P63/mmc LiNbO2(0001) on P63/mmc InGaO3(0001) | r²SCAN+rVV10 | work of separation W_sep 1.13 J/m^2 | shortest film–substrate distance 1.87 angstrom | interface dipole (ID) -1.98 eV